formula, space group, system, method, result
C2H6Mg, P21/c, on the lattice of C2H6Zn, evGW0@r2SCAN, computed E_g 5.11 eV
stannite CuMn₂InSe₄, -, -, PBEsol, magnetic moment per atom 0.00 μB per atom
Hg2MgSTe2, I-4m2, +0.5% biaxial strain in the (110) plane, HSE06, computed E_g 0.94 eV
Ta₃Si, I4̄, -, LDA, electronic density of states near the Fermi level (within about 0.4 eV) 0.676 states/eV per atom
Fr₄ZnP₂, R3̄m, -, PBEsol, C13 6.77 GPa; C33 32.17 GPa; C44 5.10 GPa; polycrystalline Poisson's ratio ν (Hill average) 0.294; longitudinal wave velocity of the polycrystalline aggregate 2.050 km s⁻¹; aggregate shear-wave velocity V_S 1.107 km s⁻¹
IrMn7, Fm-3m, -1% uniaxial strain along [001], r2SCAN, electronic density of states near the Fermi level (within about 0.2 eV) 0.727 states/eV per atom; DOS spin polarization near E_F -43.83 %; largest on-site spin moment 3.804 μB
PdTiNi₂Ge₂, P6̄m2, -, HSE06, electronic density of states near the Fermi level (within about 0.2 eV) 0.436 states/eV per atom
InGaAl₂Sb₄, P222, shear strain of +3.38% between the [010] and [100] directions, r2SCAN, computed E_g 0.00 eV